Computed values

La8Sn5Bi (space group I-4)
functional: DFT-r2SCAN
mean Bader charge on lanthanum atoms: 1.36 e
mean Bader charge on tin atoms: -1.85 e
mean Bader charge on bismuth atoms: -1.64 e

Cs2CeUSe6 (space group Fm-3m)
functional: r²SCAN+rVV10
mean Bader charge on cesium atoms: 0.81 e
mean Bader charge on cerium atoms: 1.83 e
mean Bader charge on uranium atoms: 2.00 e
mean Bader charge on selenium atoms: -0.91 e